DFT results

DFT-LDA gives a (112̄0) slab of RbGeVCl₆ (P312, trigonal) (9.8 Å thick) (remark: doubtful: it includes the strain energy of another functional's geometry) a surface energy per unit area of 0.30 J/m2.
r2SCAN meta-GGA gives the (100) surface of Pt10GeSi4 (C2/m) (10.2 Å film) a surface energy per unit area of 1.57 J/m2.